First-principles data

* non-crystalline In-Zn oxide of metal composition In:Zn = 2:1, H atom (neighbours In at 1.86 Å (which has 5 O), Zn at 2.21 Å (4 O); nearest O at 2.61 and 2.83 Å) at an O vacancy holding two H (charge +2; as one H on metal and a hydroxyl; the missing O was bonded to 2 In and 2 Zn; nearest metals Zn at 2.2 Å, In at 2.2 Å, Zn at 2.3 Å, In at 2.6 Å and In at 2.9 Å): HSE06 on r2SCAN geometries (remark: such values missed their lab check, which had only other elements; a learned potential made the glass; includes a lasting rearrangement of the glass) ²H quadrupole coupling constant C_Q 0.041 MHz, quadrupolar asymmetry parameter η_Q 0.04
* non-crystalline In-Zn oxide of metal composition In:Zn = 1:5, O atom (bonded to 4 Zn; 3.65 Å from the defect) at interstitial H (charge -1; as H on metal; nearest metals Zn at 1.7 Å, Zn at 1.7 Å, Zn at 1.7 Å, Zn at 3.3 Å and Zn at 3.4 Å): DFT-r2SCAN (remark: such values missed their lab check; a learned potential made the glass; usually not the lowest form at this charge) C_Q (e²qQ/h) of ¹⁷O 3.37 MHz, quadrupolar asymmetry parameter η_Q 0.65
* tetragonal (P42/nmc) Hf0.5Zr0.5O2 with Tm on 12.5% of the cation sites and compensating vacancies on 3.12% of the O sites, stress-free, one quasi-random Hf14Zr14Tm4O62 cell: DFT-PBEsol (remark: the same calculation in r2SCAN+rVV10 missed its lab check; the tetragonal cell is distorted, and is tetragonal only on average) mean static relative permittivity at constant strain 33.7, ε_min^S (static, smallest principal value) 24.7, middle principal static relative permittivity at fixed strain 37.2, largest principal static ε_r at constant strain 39.3
* wurtzite zinc monoxide, Al-for-Zn substitution adjacent to a Cu-for-Zn substitution (Al_Zn–Cu_Zn), charge +1, Cs symmetry, local vibrational mode: the 2nd highest of 7: DFT-r2SCAN (remark: its lab check passed, but had no case like this) mode frequency (harmonic) 690 cm⁻¹
* GaAs (110) surface, bare before adsorption, with 4.4 × 10¹⁴ O atoms/cm² adsorbed, 1.35 nm² surface cell: r2SCAN+rVV10 (remark: a rebuilt layer, which a real surface needn't reach) mean Bader net atomic charge of added oxygen atoms bonded to 1 arsenic and 1 gallium -1.24 e, mean length of the O–Ga bonds of added O bonded to 1 As and 1 Ga 1.840 Å, ⟨d_O–As⟩ for added O with 1 As and 1 Ga neighbors 1.737 Å
* diamond cubic Si [Fd-3m], S on Si's site next to Se on Si's site, net spin 1 μB at charge +1 and 0 μB at charge 0: HISS + one-dimensional multiphonon theory with HSE06 coupling (remark: depends on the cell's size; from an extrapolated curve; other routes probably dominate; such values missed their lab check badly, and real capture can be far faster) direct multiphonon-emission cross section for conduction-band electron capture at room temperature, q = +1 2.9e-15 cm²
* alpha-quartz germanium oxide [#152], F-for-O substitution adjacent to an Y-for-Ge substitution (F_O–Y_Ge), lowest-energy structure taken separately for each charge: DD-r2SCAN (remark: not checked against measurements) ΔV_rel (q = +1, E_F = E_V) 12.6 Å^3, relaxation volume ΔV_rel of the +1 charge state, Fermi energy at the conduction band edge 20.2 Å^3
* a-InGaZnO₄ (cooling rate 3 K/ps), In atom (bonded to 5 O; to 6 O without the defect; 3.65 Å from the defect) at an O vacancy with one H 2.2 Å away (charge -1; as H on metal; the missing O was bonded to 1 In, 1 Ga and 2 Zn; the metals nearest to the vacant site are Ga at 1.7 Å, Zn at 1.8 Å, Zn at 2.3 Å, In at 2.4 Å and Zn at 2.9 Å): DFT-r2SCAN (remark: not checked against measurements; a learned potential made the glass; metals trap two of the electrons, and in HSE06 such forms are almost never as stable as charge +1; without the cell's charged background, about 0.2 eV higher per unit of positive charge; with the core hole its sign may differ) initial-state In 1s core-level binding energy shift relative to the In average in the defect-free film 0.29 eV, change in the atom's initial-state In 1s binding energy on introducing the defect -0.08 eV
* Sc on Hf's site in a stack of monoclinic HfO2(010) between Mo(110) electrodes with 5.6 more O per nm², 3.2 Å from the electrode's outer plane at interface 1, in the monoclinic HfO2, at a site bonded to 7 O, 9.4×10¹³ per cm²: LAK (remark: one site in one model; another form of the defect shifts it differently; only its sign was checked against measurements) change in electron barrier height, ΔΦ_B,n (positive = higher EWF) 0.21 eV
* beta-trisilicon tetranitride, Hf-for-Si substitution (Hf_Si), -2 charge state, excluding phonon scattering by free carriers, isotropic average: r2SCAN + T-matrix and Boltzmann transport (remark: this method missed its lab check on dopants that give free carriers; the defect's scattering is probably a little low; this method makes the pure crystal's conductivity far too high; a defect's relative effect may be much too large) defect concentration at which κ_latt(300 K) is 10% below its defect-free value 1.2e+18 per cm³, defect concentration at which κ_latt(300 K) is 50% below its defect-free value 1.8e+19 per cm³
* cubic RuAl (ruthenium monoaluminide) [#221], vacancy-mediated Ga diffusion, substituting for Ru, as a complex with a vacant Ru site: PBEsol on r2SCAN geometries (remark: the same calculation in r2SCAN missed its lab check; an upper bound) diffusion activation energy at constant vacancy concentration 2.26 eV
* Ru(C6H6)(tmm) adsorbed on Ru(0001) precovered with 3.1 tmm per nm², 1.59 nm² cell, tmm: trimethylenemethane: rev-vdW-DF2 (remark: this method missed its lab check on clean surfaces) adsorption energy ΔE_ads (exothermic negative) -0.54 eV
* monoclinic gallia, Be-for-Ga substitution adjacent to a Ti-for-Ga substitution (Be_Ga–Ti_Ga), charge +1, spin 1/2, on the Ga site with 4 O at a mean 1.84 Å and the Ga site with 6 O at a mean 2.00 Å, about Cs symmetry, nucleus: Ga with 4 O at 1.82 to 1.86 Å, 3.24 Å from the atom with the most spin: PBEsol on HSE06 geometries ⁶⁹Ga quadrupolar coupling constant C_Q -15.4 MHz, Voronoi spin population of the atom -0.001 electrons
* hexagonal BN (boron nitride) [#186], B4 structure, tensile axis ∥ [21̄1̄0], uniaxial stress state: DFT-r2SCAN lateral strain in the [0001] direction at 15% elongation -0.7 %
* ordered Hf₀.₅Zr₀.₅O₂ [#7], F-for-O substitution adjacent to a W-for-Hf substitution (F_O–W_Hf), polar orthorhombic phase, Hf and Zr in alternate (001) planes, charge -1, spin 1, on the O site with 2 Hf and 1 Zr at a mean 2.11 Å, about C1 symmetry, nucleus: O with 1 W at 2.05 Å, 1 Hf at 2.11 Å and 2 Zr at 2.13 to 2.22 Å, 2.05 Å from the atom with the most spin: r2SCAN on HSE06 geometries (remark: in a test radical the isotropic part was over 25% off the all-electron value) ¹⁷O isotropic hyperfine coupling constant -1.68 MHz, ¹⁷O anisotropic HFCC A_aniso (A∥ = A_iso + 2A_aniso) 2.53 MHz
* zincblende ZnS(110) surface with one H₂S adsorbed per surface Zn atom and 1/3 of the molecules dissociated to SH + H, band of the S-H stretch of SH bonded to Zn (one mode per cell) at the reacting site before the step S-H* + HfCl4 → S-HfCl3* + HCl, cell area 1.2 nm²: rev-vdW-DF2 harmonic normal-mode frequency 2544 cm⁻¹
* 6-layer WS₂ with stacking order AbA-CaC-AbA-BcB-AbA-BcB, stacking sequence read from the bottom up, capital letters denote anions: rev-vdW-DF2 with spin-orbit coupling (remark: not checked against measurements) VB edge position at Γ relative to E_vac on the upper side -5.381 eV, layer-projected weight of the valence band maximum (VBM) on layer 1 from the bottom 1 %, layer-projected weight of the valence band maximum (VBM) on layer 2 from the bottom 7 %, layer-projected weight of the valence band maximum (VBM) on layer 3 from the bottom 24 %, layer-projected weight of the valence band maximum (VBM) on layer 4 from the bottom 39 %, layer-projected weight of the valence band maximum (VBM) on layer 5 from the bottom 24 %
* hydroxylated m-HfO₂(1̄11) surface with 2.3 nm⁻² terminal and 2.3 nm⁻² bridging OH, reaction O-H* + TiF4 → O-TiF3* + HF (first ligand exchange), 1.31 nm² supercell: rev-vdW-DF2//r2SCAN+rVV10 (remark: not checked against measurements) initial-state adsorption energy ΔE_ads (negative if energetically favourable) -2.42 eV, E(separated products) − E(separated reactants) -1.49 eV, pre-desorption reaction energy E_rxn (vs. separated reactants) -2.07 eV, volatile by-product desorption energy 0.58 eV
* wurtzite gallium mononitride, Fe-for-Ga substitution adjacent to a S-for-N substitution (Fe_Ga–S_N), charge state 0, Cs symmetry: PBEsol at r2SCAN's lattice mean S–Ga distance (defect S to 3 Ga neighbours) 2.240 Å
* non-crystalline Ga-Zn oxide of metal composition Ga:Zn = 1:1, Zn atom (bonded to 4 O; 3.79 Å from the defect) at interstitial H (charge +1; as a hydroxyl; nearest metals Ga at 2.4 Å, Zn at 2.4 Å, Ga at 2.7 Å, Ga at 2.7 Å and Zn at 2.9 Å): DFT-r2SCAN (remark: such values missed their lab check; a learned potential made the glass; includes a lasting rearrangement of the glass) QCC C_Q for Zn-67 21.4 MHz, quadrupolar asymmetry parameter η_Q 0.46
* amorphous InGaZnO_x (In/Ga/Zn molar ratio 1/1/4), Ga atom (bonded to 4 O; 2.54 Å from the defect) at interstitial H (charge -1; as a hydroxyl; nearest metals Ga at 2.5 Å, Zn at 2.6 Å, Zn at 2.6 Å, Zn at 2.9 Å and Ga at 2.9 Å): HSE06 on r2SCAN geometries (remark: such values missed their lab check; a learned potential made the glass; it may ionize in a larger cell; metals trap two of the electrons, and in HSE06 such forms are almost never as stable as charge +1) ⁷¹Ga quadrupolar coupling constant C_Q 16.0 MHz
* interstitial Si near the interface of Si4O5N2 on Si(001), 1.2 Å into the Si from interface 1, bonded to 1 N + 1 O + 1 Si at charge +2, bonded to 1 N + 3 Si at charge 0: TASK (remark: one site in one model; a metastable level in HSE06; the same calculation in HSE06 missed its lab check) ε(+1/0) − E_VBM, Si 0.13 eV
* hydrogen-passivated Si₀.₅Ge₀.₅(100)-2×1 surface with a single H bonded to every dimer atom, etch step (*Ge)GeH3 → *GeH + GeH2(g) (GeH2 leaving; once the site has reacted with 2 H2), 1.22 nm² surface cell: r2SCAN+rVV10 (remark: may include the relief of strain in an etched pit; one random arrangement of the alloy) zero-point energy change of reaction, to the separated products -0.15 eV
* gaseous RuBr3, name: ruthenium tribromide: binary-encounter-Bethe (BEB) theory on G0W0 levels//ωB97X-D3(BJ) (remark: not checked against measurements) ionization rate constant K_iz for Maxwellian electrons at T_e = 2 eV 6.2e-16 m³/s, ionization rate constant K_iz for Maxwellian electrons at T_e = 3 eV 5e-15 m³/s, ionization rate constant K_iz for Maxwellian electrons at T_e = 5 eV 3.1e-14 m³/s, ionization rate constant K_iz for Maxwellian electrons at T_e = 10 eV 1.5e-13 m³/s